At the scalar-relativistic r2SCAN level, the scandium–tantalum neutral-atom pair in isolation (energies in the center-of-mass system, collision at zero impact parameter, lowest state found) (remark: not checked against measurements) shows a classical turning point at 300 eV of 0.837 Å, a classical turning point at 1000 eV of 0.613 Å and a classical turning point at 3000 eV of 0.4379 Å.